Crystal & Space group & System & Functional & Remark & Result \\
\hline
m-zirconia & - & complex of niobium replacing zirconium and lanthanum replacing zirconium (Nb_{Zr}–La_{Zr}), charge -1, spin 1/2, about C1 symmetry, nucleus: Zr with 7 O at 2.06 to 2.27 Å, 3.4 Å from the atom with the most spin & r2SCAN on HSE06 geometries & - & site spin magnetisation (Voronoi-cell integration) 0.011 electrons \\
4H-SiC & P63mc & Cd on Si's site, 4H polytype, charge +1, spin 3/2, on the hexagonal site of Si, about C3v symmetry, nucleus: Si with 4 C at 1.86 to 1.89 Å, 1.86 Å from the atom with the most spin, mean of 6 alike & PBEsol on HSE06 geometries & - & site spin magnetisation (Voronoi-cell integration) 0.014 electrons \\
m-hafnium oxide & - & vanadium replacing hafnium, charge +2, spin 1/2, about C1 symmetry, nucleus: Hf with 7 O at 2.02 to 2.25 Å, 2.2 Å from the atom with the most spin & PBEsol on HSE06 geometries & a lower, rearranged state exists & site spin magnetisation (Voronoi-cell integration) -0.005 electrons \\
gallium arsenide (GaAs) & - & complex of silicon replacing gallium and nitrogen replacing arsenic (Si_{Ga}–N_{As}), charge 0, spin 1/2, about Cs symmetry, nucleus: Ga with 1 N at 2.14 Å and 3 As at 2.49 to 2.52 Å, 3.3 Å from the atom with the most spin & DD-PBE0 on HSE06 geometries & this charge is never the stable one; probably depends on the cell's size & site spin magnetisation (Voronoi-cell integration) 0.032 electrons \\
diamond cubic Si & Fd-3m & Au on Si's site next to Ge on Si's site, charge +1, spin 1, about Cs symmetry, nucleus: Si with 4 Si at 2.35 to 2.36 Å, 5.95 Å from the atom with the most spin, mean of 2 alike & DFT-HSE06 & the ground state is unsure & site spin magnetisation (Voronoi-cell integration) 0.034 electrons; local s-channel spin population (PAW-sphere projection) 0.002 electrons; spin-up minus spin-down p occupation in the atom's PAW sphere 0.014 electrons; Nd↑ − Nd↓ in the atom's PAW sphere 0.001 electrons \\
zinc-blende InP & F-43m & Ge on P's site, charge 0, spin 1/2, about C1 symmetry, nucleus: In with 3 P at 2.54 to 2.57 Å and 1 Ge at 2.70 Å, 2.7 Å from the atom with the most spin & PBEsol on HSE06 geometries & sensitive to the k-mesh & site spin magnetisation (Voronoi-cell integration) 0.069 electrons \\
C & Fd-3m & Hg on C's site, charge -1, spin 1/2, about C3v symmetry, nucleus: C with 4 C at 1.52 to 1.55 Å, 5.39 Å from the atom with the most spin, mean of 3 alike & r2SCAN on HSE06 geometries & - & site spin magnetisation (Voronoi-cell integration) 0.012 electrons \\
HZO (HfZrO4) & Pc, no. 7 & complex of strontium replacing hafnium and silicon replacing hafnium (Sr_{Hf}–Si_{Hf}), polar orthorhombic phase, Hf and Zr in alternate (001) planes, charge -1, spin 1/2, about C1 symmetry, nucleus: Si with 4 O at 1.66 to 1.68 Å, part of the defect, 3.02 Å from the atom with the most spin & DFT-HSE06 & this charge is never the stable one & site spin magnetisation (Voronoi-cell integration) -0.002 electrons; local s-channel spin population (PAW-sphere projection) -0.002 electrons; spin-up minus spin-down p occupation in the atom's PAW sphere -0.003 electrons; Nd↑ − Nd↓ in the atom's PAW sphere 0.002 electrons \\
wurtzite GaN & P63mc & Cd on Ga's site next to Mn on Ga's site, charge 0, spin 3/2, about Cs symmetry, nucleus: Mn with 4 N at 1.79 to 1.94 Å, part of the defect and with the most spin & r2SCAN on HSE06 geometries & - & site spin magnetisation (Voronoi-cell integration) 2.893 electrons \\
rutile tin dioxide & - & mercury replacing tin (Hg_{Sn}), charge +1, spin 1/2, about C2h symmetry, nucleus: Hg with 6 O at 2.04 to 2.21 Å, part of the defect, 2.21 Å from the atom with the most spin & r2SCAN on HSE06 geometries & - & site spin magnetisation (Voronoi-cell integration) 0.170 electrons \\
zinc-blende GaP & F-43m & N on P's site next to Si on Ga's site, charge 0, spin 1/2, about Cs symmetry, nucleus: Si with 1 N at 1.83 Å and 3 P at 2.32 to 2.33 Å, part of the defect and with the most spin & DFT-HSE06 & probably depends on the cell's size & site spin magnetisation (Voronoi-cell integration) 0.112 electrons; local s-channel spin population (PAW-sphere projection) 0.028 electrons; spin-up minus spin-down p occupation in the atom's PAW sphere 0.014 electrons; Nd↑ − Nd↓ in the atom's PAW sphere 0.007 electrons \\
bixbyite yttrium oxide & - & complex of zirconium replacing yttrium and fluorine replacing oxygen (Zr_{Y}–F_{O}), charge -1, spin 1/2, on the Y site with 6 O at a mean 2.28 Å, about C1 symmetry, nucleus: Y with 6 O at 2.24 to 2.39 Å, 3.77 Å from the atom with the most spin & DD-PBE0 on HSE06 geometries & - & site spin magnetisation (Voronoi-cell integration) 0.145 electrons \\